Calculated properties

Within r²SCAN on r²SCAN+rVV10 geometries, a surface Zr atom (bonded to 6 O, and to N of the adsorbate; 1.1 Å below the adsorbate-free surface's top heavy atom) beside intact adsorbed Zr(NMe2)4 on (-111)-oriented monoclinic ZrO2 after surface hydroxylation (4.5 × 10¹⁴ OH/cm² in bridging sites) (adsorption density 0.75 nm⁻²) (remark: a bond of the surface opens) is found to have a Q_Bader of Zr (ground state) of 2.66 e and a Bader charge of Zr with the core hole (hole charge included) of 2.66 e.